{"formula": "Fe3PtCo", "sg": "P4mm", "xc": "MACE-MPA-0 (machine-learned potential)", "average volume per atom [Å^3/atom]": 13}